crystal; space group; theory; remark; result
CsCl-type ErAu; -; DFT (r2SCAN); -; "reflectance at 450 nm 33 %; reflectance at 550 nm 41 %; reflectance at 633 nm 62 %; reflectance at 650 nm 66 %"
tetragonal Y₂Rh₅AgB₂; No. 127; DFT (r2SCAN); -; "modulus of the boron nuclear quadrupole coupling e²Qq/h 0.451 MHz; B NQR frequency ν_NQR (highest line) 0.237 MHz"
tetragonal dizirconium silicide; No. 139; DFT (r2SCAN); -; "4d-projected electron count per Zr site in the occupied bands 3.2; band center ε_4d − EF of occupied Zr states -1.70 eV; 3p-projected electron count per Si site in the occupied bands 3.1; band center ε_3p − EF of occupied Si states -2.57 eV"
tetragonal Sr₂MnPt₄Sn₃; No. 115; DFT (r2SCAN); -; electronic density of states N(EF) with SO coupling 0.44 per eV per atom
MgZrCuAu; F-43m; DFT (r2SCAN); -; "shear modulus μ 43.9 GPa; Young's modulus 117 GPa; Poisson's ratio σ 0.34; density 8.95 g/cm3; bulk modulus B 119 GPa; A^U 1.1"
monoclinic Y₃CuSe₆; No. 11; DFT (r2SCAN); -; "Cu-site Vzz -2.11 ×10²¹ V/m²; copper electric field gradient (EFG) asymmetry parameter 0.47; modulus of the copper nuclear quadrupole coupling e²Qq/h 11.2 MHz; Cu NQR frequency ν_NQR (highest line) 5.80 MHz"
Y5SbTe5; C2/m; hybrid DFT (HSE06); -; theoretical E_gap 0.0 eV
orthorhombic Y₇Rh₂Te₂; No. 44; DFT (r2SCAN); -; "imaginary part of the interband dielectric function at 3 eV 10; imaginary part of the interband dielectric function at 5 eV 7.4"
AgSF; P-1; DFT (r2SCAN); -; theoretical E_gap 0.0 eV
Ba3Pd7Al2; R-3m; DFT (r2SCAN); -; "reflectance at 450 nm 50 %; reflectance at 550 nm 49 %; reflectance at 633 nm 50 %; reflectance at 650 nm 51 %"
Hf2Co5B4; Fmmm; DFT (r2SCAN); -; "modulus of the boron nuclear quadrupole coupling e²Qq/h 1.04 MHz; B NQR frequency ν_NQR (highest line) 0.574 MHz"
monoclinic CsAs₂Te; No. 11; r2SCAN+rVV10; -; theoretical E_gap 1.2 eV
tetragonal Ba₈Sb₅Te; No. 82; r2SCAN+rVV10; metallic, and in good metals electrons carry most of the heat; "K/G 1.79; longitudinal sound velocity 3.17 km/s; shear-wave speed cs 1.79 km/s; mean sound velocity vm 1.99 km/s; T_Debye 173 K; minimal lattice thermal conductivity (k_min) 0.32 W/(m·K)"
triclinic YMo₂Fe₅Co₅; No. 2; hybrid DFT (HSE06); -; theoretical E_gap 0.0 eV
CeCd2; P6/mmm; DFT (r2SCAN); -; theoretical E_gap 0.0 eV
monoclinic Ga₂Te₂Se; No. 9; r2SCAN+rVV10; -; "conduction-band density-of-states effective mass 0.26 m_e; conduction band effective density of states Nc at 300 K 3.3e+18 per cm³; gap to the next-higher conduction band 0.01 eV; hole mass 0.78 m_e; valence-band density-of-states effective mass 1.6 m_e; effective valence band density of states (300 K) 5e+19 per cm³"